{"compound": "monoclinic CdHgTe2", "space_group": "Cm", "method": "DFT-HSE06", "calculated band gap [eV]": 0.61}
{"compound": "trigonal HfP2Pd2", "space_group": "P-3m1", "system": "(11-20) slab, t_film = 3.9 Å", "method": "DFT-HSE06", "calculated band gap [eV]": 0.00}